H in an interstitial position (H_i) in hexagonal La2O3 (net spin 1 μB at charge 0 and 0 μB at charge -1, in a metastable form at charge 0) was studied in r2SCAN (remark: one charge is never the lowest (negative U); such values missed their lab check), where its ħω_eff, charge state q = 0, along the 0/-1 configuration coordinate equals 25 meV, its energy released on relaxing charge state -1 from the equilibrium geometry of charge state 0 to its own equals 1.16 eV, its Huang–Rhys factor in charge state -1, starting from the geometry of charge state 0 equals 36, its ħω_eff, charge state q = -1, along the 0/-1 configuration coordinate equals 27 meV and its PL FWHM (0 K, electron capture, initial charge 0) equals 0.49 eV.

Within HSE06, Si replacing Zr (Si_Zr) in monoclinic ZrO2 (net spin 1 μB at charge +1 and 0 μB at charge 0, in a metastable form at charge 0) (remark: it has rearranged away from the named sites; such values missed their lab check) is found to have a ħω_eff, charge state q = +1, along the +1/0 configuration coordinate of 34 meV, an energy released on relaxing charge state 0 from the equilibrium geometry of charge state +1 to its own of 1.54 eV, a Huang–Rhys factor in charge state 0, starting from the geometry of charge state +1 of 39, a ħω_eff, charge state q = 0, along the +1/0 configuration coordinate of 36 meV and a PL FWHM (0 K, electron capture, initial charge +1) of 0.62 eV.

N replacing O (N_O) in monoclinic HfO2 (on the O site with 3 Hf neighbours at a mean 2.08 Å, net spin 1 μB at charge +6 and 0 μB at charge +5, in a metastable form at charge +5) was studied in HSE06 (remark: it has rearranged away from the named sites; an unsure charge correction; such values missed their lab check), where its ħω_eff, charge state q = +6, along the +6/+5 configuration coordinate equals 28 meV, its energy released on relaxing charge state +5 from the equilibrium geometry of charge state +6 to its own equals 1.88 eV, its Huang–Rhys factor in charge state +5, starting from the geometry of charge state +6 equals 49, its ħω_eff, charge state q = +5, along the +6/+5 configuration coordinate equals 35 meV and its PL FWHM (0 K, electron capture, initial charge +6) equals 0.61 eV.

Within r2SCAN, Hg on Si's site in β-Si3N4 (P63/m) (net spin 2 μB at charge 0 and 1 μB at charge -1) (remark: such values missed their lab check) is found to have a ħω_eff, charge state q = 0, along the 0/-1 configuration coordinate of 36 meV, an energy released on relaxing charge state -1 from the equilibrium geometry of charge state 0 to its own of 0.51 eV, a Huang–Rhys factor in charge state -1, starting from the geometry of charge state 0 of 9.1, a ħω_eff, charge state q = -1, along the 0/-1 configuration coordinate of 41 meV and a PL FWHM (0 K, electron capture, initial charge 0) of 0.46 eV.

Within HSE06, N in an interstitial position (N_i) in InGaZnO4 (P2/m) (with its cations ordered, net spin 1 μB at charge +2 and 2 μB at charge +1, in a metastable form at charge +2) (remark: one charge is never the lowest (negative U); such values missed their lab check) is found to have a ħω_eff, charge state q = +2, along the +2/+1 configuration coordinate of 28 meV, an energy released on relaxing charge state +1 from the equilibrium geometry of charge state +2 to its own of 1.99 eV, a Huang–Rhys factor in charge state +1, starting from the geometry of charge state +2 of 53 and a ħω_eff, charge state q = +1, along the +2/+1 configuration coordinate of 35 meV.

Within r2SCAN, a Zr monovacancy (V_Zr) in ordered Hf0.5Zr0.5O2 (Pc) (net spin 1 μB at charge -1 and 0 μB at charge -2) (remark: such values missed their lab check) is found to have a ħω_eff, charge state q = -1, along the -1/-2 configuration coordinate of 35 meV, an energy released on relaxing charge state -2 from the equilibrium geometry of charge state -1 to its own of 1.45 eV, a Huang–Rhys factor in charge state -2, starting from the geometry of charge state -1 of 34, a ħω_eff, charge state q = -2, along the -1/-2 configuration coordinate of 38 meV and a PL FWHM (0 K, electron capture, initial charge -1) of 0.60 eV.

In on Ga's site next to a vacancy of N in wurtzite GaN (P63mc) (net spin 1 μB at charge +2 and 0 μB at charge +1) was studied in r2SCAN (remark: one charge would lose its carrier to a band; such values missed their lab check), where its ħω_eff, charge state q = +2, along the +2/+1 configuration coordinate equals 18 meV, its energy released on relaxing charge state +1 from the equilibrium geometry of charge state +2 to its own equals 0.69 eV, its Huang–Rhys factor in charge state +1, starting from the geometry of charge state +2 equals 25, its ħω_eff, charge state q = +1, along the +2/+1 configuration coordinate equals 23 meV and its PL FWHM (0 K, electron capture, initial charge +2) equals 0.38 eV.

Within DD-r2SCAN, B on Si's site next to Zn on Si's site in diamond cubic Si (Fd-3m) (net spin 1 μB at charge 0 and 0 μB at charge -1) (remark: the spin is unsure; such values missed their lab check) is found to have a ħω_eff, charge state q = 0, along the 0/-1 configuration coordinate of 23 meV, an energy released on relaxing charge state -1 from the equilibrium geometry of charge state 0 to its own of 0.12 eV, a Huang–Rhys factor in charge state -1, starting from the geometry of charge state 0 of 4.4, a ħω_eff, charge state q = -1, along the 0/-1 configuration coordinate of 27 meV and a PL FWHM (0 K, electron capture, initial charge 0) of 0.14 eV.